Calculated properties

Al4BiSb3 (space group Pmn21)
functional: r2SCAN+rVV10
crystal density: 4.75 g/cm^3
formation energy with respect to competing phases: 16 meV/atom
E_coh per atom: 3.40 eV/atom

BeCu4Li6S20Si5Zn4 (space group No. 82)
functional: r2SCAN meta-GGA
crystal density: 3.06 g/cm^3
formation energy with respect to competing phases: 14 meV/atom
E_coh per atom: 3.90 eV/atom

BaC12O8Zr16 (space group No. 166)
functional: r2SCAN meta-GGA
crystal density: 5.66 g/cm^3
formation energy with respect to competing phases: 67 meV/atom
E_coh per atom: 7.45 eV/atom
total density of states (TDOS) at E_F: 0.08 per eV per atom

LaThRu2 (space group I-4m2)
functional: r2SCAN meta-GGA
crystal density: 10.49 g/cm^3
E_coh per atom: 5.93 eV/atom
total density of states (TDOS) at E_F: 0.772 per eV per atom

K2PdSi5S12 (space group P4/n)
functional: r2SCAN meta-GGA
crystal density: 2.19 g/cm^3
formation energy with respect to competing phases: 11 meV/atom
E_coh per atom: 4.13 eV/atom

CoOPt2 (space group No. 12)
functional: r2SCAN meta-GGA
crystal density: 14.70 g/cm^3
formation energy with respect to competing phases: 293 meV/atom
E_coh per atom: 5.08 eV/atom
total density of states (TDOS) at E_F: 0.44 per eV per atom

Se12SnTh4Y2 (space group No. 162)
functional: r2SCAN+rVV10
crystal density: 5.91 g/cm^3
formation energy with respect to competing phases: 121 meV/atom
E_coh per atom: 5.48 eV/atom

N20Rb4Ta5W10 (space group No. 38)
functional: r2SCAN meta-GGA
crystal density: 11.93 g/cm^3
formation energy with respect to competing phases: 63 meV/atom
E_coh per atom: 6.33 eV/atom
total density of states (TDOS) at E_F: 0.09 per eV per atom

Al7BN8 (space group Cm)
functional: r2SCAN meta-GGA
crystal density: 3.30 g/cm^3
formation energy with respect to competing phases: 136 meV/atom
E_coh per atom: 5.82 eV/atom

Ir4MgNiZn2 (space group No. 31)
functional: r2SCAN meta-GGA
crystal density: 14.89 g/cm^3
formation energy with respect to competing phases: 73 meV/atom
E_coh per atom: 4.92 eV/atom
total density of states (TDOS) at E_F: 0.61 per eV per atom

CrPt2 (space group No. 139)
functional: r2SCAN meta-GGA
crystal density: 16.83 g/cm^3
formation energy with respect to competing phases: -31 meV/atom
E_coh per atom: 5.36 eV/atom
total density of states (TDOS) at E_F: 0.56 per eV per atom

Au2SnTe4Zn (space group No. 121)
functional: r2SCAN+rVV10
crystal density: 7.27 g/cm^3
formation energy with respect to competing phases: 96 meV/atom
E_coh per atom: 2.97 eV/atom
total density of states (TDOS) at E_F: 0.10 per eV per atom

NaY2CuSe4 (space group Cmcm)
functional: r2SCAN meta-GGA
crystal density: 4.95 g/cm^3
formation energy with respect to competing phases: 6 meV/atom
E_coh per atom: 4.62 eV/atom

GaGd2Hf3N3 (space group No. 63)
functional: r2SCAN meta-GGA
crystal density: 11.12 g/cm^3
formation energy with respect to competing phases: 8 meV/atom
E_coh per atom: 6.38 eV/atom
total density of states (TDOS) at E_F: 0.27 per eV per atom

Cd2Nb2O7 (space group No. 227)
functional: r2SCAN meta-GGA
crystal density: 6.19 g/cm^3
E_coh per atom: 5.52 eV/atom
experiment: density 6.2 g/cm³ (cubic)

Cs2HfNO3Sc (space group No. 11)
functional: r2SCAN+rVV10
crystal density: 5.98 g/cm^3
formation energy with respect to competing phases: 52 meV/atom
E_coh per atom: 5.81 eV/atom

O3Sc2 (space group No. 12)
functional: r2SCAN+rVV10
crystal density: 3.84 g/cm^3
formation energy with respect to competing phases: 83 meV/atom
E_coh per atom: 7.23 eV/atom
experiment: O3Sc2 (Ia-3): cohesive energy 7.07 eV per atom (heats of formation); O3Sc2 (cubic, Ia-3): density 3.86 g/cm³ (293 K)

HfTiSiSe2 (space group P4/nmm)
functional: r2SCAN meta-GGA
crystal density: 7.27 g/cm^3
formation energy with respect to competing phases: 103 meV/atom
E_coh per atom: 5.32 eV/atom
total density of states (TDOS) at E_F: 0.39 per eV per atom

F3K3NbO3Tl (space group No. 161)
functional: r2SCAN+rVV10
crystal density: 4.41 g/cm^3
formation energy with respect to competing phases: 113 meV/atom
E_coh per atom: 4.70 eV/atom

Ag2Au10Cu21Pd3 (space group No. 47)
functional: r2SCAN meta-GGA
crystal density: 12.84 g/cm^3
formation energy with respect to competing phases: 22 meV/atom
E_coh per atom: 3.78 eV/atom
total density of states (TDOS) at E_F: 0.25 per eV per atom

Al4GeSb2Te (space group I-42m)
functional: r2SCAN+rVV10
crystal density: 4.11 g/cm^3
formation energy with respect to competing phases: 5 meV/atom
E_coh per atom: 3.63 eV/atom

RbHfAsS (space group R3m)
functional: r2SCAN meta-GGA
crystal density: 6.00 g/cm^3
formation energy with respect to competing phases: 39 meV/atom
E_coh per atom: 4.55 eV/atom

AsCCo2Th (space group No. 63)
functional: r2SCAN meta-GGA
crystal density: 9.93 g/cm^3
formation energy with respect to competing phases: 197 meV/atom
E_coh per atom: 5.62 eV/atom
total density of states (TDOS) at E_F: 0.63 per eV per atom

W2Si (space group P4/nmm)
functional: r2SCAN meta-GGA
crystal density: 14.89 g/cm^3
formation energy with respect to competing phases: 8 meV/atom
total density of states (TDOS) at E_F: 0.23 per eV per atom

Cr4N5Zr (space group No. 166)
functional: r2SCAN meta-GGA
crystal density: 6.43 g/cm^3
formation energy with respect to competing phases: 65 meV/atom
E_coh per atom: 5.37 eV/atom
total density of states (TDOS) at E_F: 0.13 per eV per atom

GePa3 (space group No. 221)
functional: r2SCAN meta-GGA
crystal density: 14.19 g/cm^3
E_coh per atom: 6.07 eV/atom
total density of states (TDOS) at E_F: 1.87 per eV per atom

O2Sr (space group No. 15)
functional: r2SCAN meta-GGA
crystal density: 4.53 g/cm^3
formation energy with respect to competing phases: -104 meV/atom
E_coh per atom: 4.59 eV/atom
experiment: O2Sr (tetragonal, I4/mmm): density 4.78 g/cm³ (298 K)

half-Heusler GeIrTa
functional: r2SCAN meta-GGA
crystal density: 13.82 g/cm^3
formation energy with respect to competing phases: -190 meV/atom
E_coh per atom: 7.02 eV/atom

As4S36 (space group No. 21)
functional: r2SCAN+rVV10
crystal density: 2.25 g/cm^3
formation energy with respect to competing phases: 33 meV/atom
E_coh per atom: 3.09 eV/atom

LiMgO16Sn2Ta3W (space group No. 1)
functional: r2SCAN meta-GGA
crystal density: 7.58 g/cm^3
formation energy with respect to competing phases: 55 meV/atom
E_coh per atom: 6.22 eV/atom

AsCo4Ge3 (space group No. 2)
functional: r2SCAN meta-GGA
crystal density: 8.42 g/cm^3
formation energy with respect to competing phases: 16 meV/atom
E_coh per atom: 4.30 eV/atom
total density of states (TDOS) at E_F: 0.16 per eV per atom

Cs2HfO3 (space group No. 63)
functional: r2SCAN+rVV10
crystal density: 6.48 g/cm^3
formation energy with respect to competing phases: -82 meV/atom
E_coh per atom: 5.56 eV/atom